Calculated properties

1. h-BN strained by (−1, −1)% with C replacing B at (-1,0) and (1,1) and N at (0,0) and (1,0), O replacing N at (0,-1) and Be replacing B at (0,-1): r²SCAN ΔSCF energy and orbital transition dipole, with a fixed refractive index radiative lifetime τ_rad 5.86 ns
2. NV⁻ center in 3C-SiC under (+1.45, +1.45, −1.1)% strain: ΔSCF r²SCAN with transition dipole from the orbitals radiative lifetime τ_rad 75.5 ns
3. NV⁻ defect in diamond strained by (−0.8, −0.8, −0.4)%: ΔSCF r²SCAN with transition dipole from the orbitals radiative lifetime τ_rad 19.4 ns
4. OV in its neutral charge state with a cap of three germanium atoms in 3C-SiC subjected to a strain of (+1, +1, +1.2)%: ΔSCF r²SCAN with transition dipole from the orbitals radiative lifetime τ_rad 34.5 ns